When the reaction Ru(tmm)(CO)3 → Ru(tmm)(CO)2* + CO* (Ru(tmm)(CO)3 = tricarbonyl(trimethylenemethane)ruthenium) on Mo(110) with a (2×1) overlayer of 0.5 ML O in threefold hollow sites (surface cell area 1.12 nm²) is calculated with r2SCAN+rVV10 (remark: this method missed its lab check on barriers; a lower, reacted state exists), the activation barrier (from the adsorbed state) is 0.55 eV.

We ran r2SCAN+rVV10 on H2 adsorbed on a full inhibitor layer of trichloro(propyl)silane (bound by Si(nPr)Cl3 → SiC3H7Cl2* + Cl*; 1.7 per nm²) on clean TiN (100) facet (surface cell area 1.78 nm²) (remark: this method missed its lab check on layers' densities and losses) and found that its molecular adsorption energy (negative if bound) is -0.32 eV.

We ran r2SCAN+rVV10 on the reaction MoH(C5H5)2* + H2 → MoH2(C5H5)* + CpH on amorphous HfO2 with 6.7 OH per nm², carrying the product of O-H* + MoCp2H2 → O-MoH(C5H5)2* + H2 (1.19 nm² cell) (remark: one patch of a glass that a learned potential made; the reference surface relaxed to a lower form) and found that its length of the new Mo-H bond in the product is 1.68 Å.

We ran transition-state theory on optB88-vdW//r2SCAN+rVV10 on Mo(CO)6 adsorbed on W(110) with a (2×1) overlayer of 0.5 ML O in threefold hollow sites (surface cell area 1.13 nm²) (remark: not checked against measurements; a bond of the adsorbed molecule is much longer than in the gas) and found that its Arrhenius activation energy of molecular desorption (250 °C) is 0.70 eV, its log10 of the rate constant of molecular desorption in s⁻¹ (150 °C) is 10.5 and its log10 of the rate constant of molecular desorption in s⁻¹ (250 °C) is 12.1.

When the reaction Co(CO)3(NO) → Co(CO)2(NO)* + CO* on bare Co(0001) surface (surface cell area 0.84 nm²) is calculated with r2SCAN+rVV10 (remark: not checked against measurements), the reaction energy (from the separated reactants to the adsorbed products) is -2.87 eV.

When the reaction C8H17S* → C8H17* + S* at a full inhibitor layer of 1-octanethiol (bound by OctSH → C8H17S* + ½ H2; 5.7 per nm²) on bare Ru(0001) (1.57 nm² cell) is calculated with rev-vdW-DF2//r2SCAN+rVV10 (remark: r2SCAN+rVV10 missed its lab check on layers' densities and losses; the products may lie far above their lowest places), the reaction energy (to the adsorbed products) is 0.42 eV.

When the reaction C2H3O2* + H2 → AcOH + H* at a full inhibitor layer of acetic acid (bound by AcOH + OH* → C2H3O2* + H2O; 4.1 per nm²) on amorphous MoO3 with 4.1 OH per nm² (a model of molybdenum's native oxide) (1.46 nm² cell, gas at 10 Pa) is calculated with transition-state theory on r2SCAN+rVV10 (remark: this method missed its lab check on layers' densities and losses; an upper limit; from a constrained structure, not a true saddle; one patch of a glass that a learned potential made; the reference surface relaxed to a lower form; with estimated vibrations), the Arrhenius activation energy of the reaction from the adsorbed state (250 °C) is 1.34 eV, the log10 of the prefactor of the reaction from the adsorbed state in s⁻¹ (250 °C) is 11.6, the log10 of the rate constant of the reaction from the adsorbed state in s⁻¹ (250 °C) is -1.3 and the log10 of the reaction probability per collision (250 °C) is -14.2.

When the reaction Ru(dmbd)(CO)3 → Ru(dmbd)(CO)2* + CO (Ru(dmbd)(CO)3 = tricarbonyl(2,3-dimethylbutadiene)ruthenium) on 4H-SiC(0001), with one H on each top Si atom (0.98 nm² cell, gas at 10 Pa) is calculated with transition-state theory on r2SCAN+rVV10 (remark: this method missed its lab check on sticking probabilities; on the hexagonally stacked one of this polytype's two terraces), the Arrhenius activation energy of the reaction from the adsorbed state (250 °C) is 1.74 eV, the log10 of the prefactor of the reaction from the adsorbed state in s⁻¹ (250 °C) is 13.6, the log10 of the rate constant of the reaction from the adsorbed state in s⁻¹ (250 °C) is -3.1, the log10 of the reverse rate constant in s⁻¹ (250 °C) is 10.0 and the log10 of the reaction probability per collision (250 °C) is -17.5.